r2SCAN gives SrMg9Zn2 in I41/amd a bulk modulus K of 40 GPa.

r2SCAN predicts that Ba2Ga3Si (barium gallium silicide) in Fmmm has a bulk modulus K of 47 GPa.

r²SCAN+rVV10 gives La5AuTe4 in I4/m a bulk modulus K of 60 GPa.

r2SCAN gives La5CO4 in I4/m a bulk modulus K of 124 GPa.

r2SCAN gives NaAg2 intermetallic in Fd-3m a bulk modulus K of 54 GPa.

r²SCAN+U gives BaDy2NiO5 (barium dysprosium nickel oxide) in Immm a bulk modulus K of 148 GPa.

r2SCAN gives Ca2InGaS5 (calcium indium gallium sulfide) in Cmc2_1 a bulk modulus K of 51 GPa.

r2SCAN predicts that LaY2S4 (lanthanum yttrium sulfide) in Cmcm has a bulk modulus K of 78 GPa.

r2SCAN predicts that epsilon-Ti2N in P42/mnm has a bulk modulus K of 217 GPa.

r2SCAN gives Pd2Sn3 intermetallic in P6_3/mmc a bulk modulus K of 100 GPa.

r²SCAN+rVV10 gives V2WTe6 (vanadium tungsten telluride) in C2/m a bulk modulus K of 30 GPa.

r2SCAN predicts that Nb4CoGe in P4/mcc has a bulk modulus K of 194 GPa.